Simulation summary

Compound; Symmetry; Method; Remark; E_form [eV atom⁻¹]; observed
Rb2VSe5; C2; MACE-MPA-0 (machine-learned potential); not the ground state; -0.8; -
Ga₃Al₂N₂P₃; Cm; r²SCAN; -; -0.6; -
monoclinic WO₃; P2₁/c; LDA; doubtful: it includes the strain energy of another functional's geometry; -2.5; formation enthalpy = -843.5 kJ/mol
MnGa₁₂; Im-3; MACE-MPA-0 (machine-learned potential); -; 0.0; -
MgHgGePbP₄; I-4; MS1; -; -0.1; -
CGeSi3; Imm2; rVV10; doubtful: it includes the strain energy of another functional's geometry; 0.2; -
Ta₃Nb₂Au; Cmmm; r2SCAN+SOC; -; -0.1; -
Fe₁₃CoIr₂; P4/mmm; HSE06; -; -0.2; -
Mg3Au2Zn4; C2/m; r²SCAN; -; -0.3; -
ZnHg3S4; P63mc; vdW-DF2; doubtful: it includes the strain energy of another functional's geometry; -0.2; -
Al₂Ga₂TeSeS₂; Cm; r2SCAN+rVV10; doubtful: it includes the strain energy of another functional's geometry; -0.7; -
Al₂V₂O₇; C2/c; r²SCAN; -; -2.9; -